Zr2FeIn (110) surface (space group P4/mmm, No. 123), 8.9 Å thin film by LDA => magnetic moment 0.0 μB per atom
LiNd2O3H (space group Immm, No. 71) by SCAN+rVV10 => magnetic moment 0.9 μB per atom
LaLu2AlO6 (010) surface (space group Pmn2_1, No. 31), 11.1 Å thin film by GGA-PBEsol => IP 4.7 eV
Tl2PtCl4Br2 (space group I4/mmm), (101) surface, 11.4 Å film by HISS => EA 4.6 eV
Au2Ag (100) surface (space group Cmcm, No. 63), 6.1 Å thin film by HSE => theoretical bandgap 0.0 eV
C40 TaGe2 (0001) surface, 9.0 Å thin film by GGA-PBEsol => D(E) averaged from about 0.2 eV below to about 0.2 eV above E_F 0.848 states/eV per atom
Sr2Pd3CuZn4 (space group P-4m2, No. 115) by r2SCAN+SOC => D(E) averaged from about 0.4 eV below to about 0.4 eV above E_F 0.352 states/eV per atom
Y2FeCo3 (10-10) surface (space group P6_3/mmc, No. 194), 4.4 Å thin film by r²SCAN => magnetic moment 1.1 μB per atom